Calculated properties

1. Hf2ZrTi3N6 (P3m1): r2SCAN D(E) averaged from about 0.4 eV below to about 0.4 eV above EF 0.307 states/eV per atom
2. AgAu₅Sb (No. 123), neutral antimony-site vacancy, 28-atom cell: PBEsol D(E) averaged from about 0.4 eV below to about 0.4 eV above EF 0.365 states/eV per atom